First-principles data

tetragonal Y2PCl3 (No. 123) | DFT (PBEsol) | near-Fermi-level density of states (DOS, window half-width ≈ 0.2 eV): 0.237 states/eV per atom